DFT results

## cubic GaMo4Se8
PBE+rVV10L results
remark: doubtful
N(E) within ~0.4 eV of EF: 0.370 states/eV per atom
degree of spin polarisation around EF: -29.21 %